crystal & symmetry & method & result \\
\hline
KMnBr2F & P4/mmm & r2SCAN+U+rVV10 & distance to the next valence band of its spin 0.12 eV \\
Ba2MnNbS6 & R-3m & r²SCAN & electrons per atom (filled shells, Ba 5p) 6.0; band centre from the Fermi level (filled shells, Ba 5p) -12.98 eV; electrons per atom (filled shells, Mn 3d) 5.3; band centre from the Fermi level (filled shells, Mn 3d) -3.44 eV; electrons per atom (filled shells, Nb 4d) 3.8; electrons per atom (filled shells, S 3p) 4.9 \\
Mg2VCo5B2 & P4/mbm & r²SCAN & volume 11 Å³ per atom \\
orthorhombic Ca$_5$Si$_2$O$_8$(SO$_4$) & Pnma & r²SCAN & electron density of states mass 0.58 m_e; effective density of conduction states at 300 K 1.1e+19 per cm³; distance to the next conduction band 0.39 eV; hole mass 8.5 m_e; hole density of states mass 9.8 m_e; effective density of valence states at 300 K 7.7e+20 per cm³ \\
tetragonal Y$_3$Cu$_2$Zn & P4/mmm & r²SCAN & permittivity at 633 nm (ε1) -0.80; permittivity at 633 nm (ε2) 9.9 \\
rhombohedral Ta$_4$V$_9$ & R-3m & r²SCAN & bulk modulus 196 GPa \\
hexagonal MgNi$_6$As$_3$P & P-6m2 & r²SCAN & elastic constant (C11) 230 GPa; elastic constant (C12) 142 GPa; elastic constant (C13) 118 GPa; elastic constant (C33) 229 GPa; elastic constant (C44) 36.8 GPa \\
hexagonal Zr$_6$CrSn$_2$ & P-62m & r²SCAN & states at Fermi level with spin-orbit coupling 0.70 per eV per atom \\